{"formula": "beta-quartz O2Si", "case": "(10-10) in-plane biaxial strain of +1.6%, no out-of-plane cell relaxation", "lab value": "O2Si (amorphous): electron mass = 0.5 m_e (film, tunnelling effective mass, thermally grown thin oxide, Fowler-Nordheim tunnelling)", "xc": "PBE", "electron effective mass [m_0]": 0.51}
{"formula": "MgGeO2", "sg": "P3m1", "xc": "vdW-DF-C09", "electron effective mass [m_0]": 0.84}
{"formula": "monoclinic MgO5Zn4", "sg": "C2/m", "case": "biaxially strained by -1% in the (001) plane", "xc": "r2SCAN", "electron effective mass [m_0]": 0.25}
{"formula": "PbSbAsO6", "sg": "P312", "xc": "PBE", "electron effective mass [m_0]": 0.37}
{"formula": "cubic O6SnSr2Ti", "sg": "Fm-3m", "case": "at the lattice parameters of Ba2TiSnO6", "xc": "LAK", "remark": "doubtful", "electron effective mass [m_0]": 3.63}
{"formula": "tetragonal BaO2", "sg": "I4/mmm", "case": "+2% uniaxial strain along [100], other dimensions held", "xc": "optB88-vdW", "electron effective mass [m_0]": 0.58}
{"formula": "triclinic AlGaIn2Se6", "sg": "P1", "xc": "mBJ", "electron effective mass [m_0]": 0.24}
{"formula": "orthorhombic GeO8Zr3", "sg": "Pmmm", "case": "+3% strain applied along the [010] axis", "xc": "r2SCAN", "electron effective mass [m_0]": 0.37}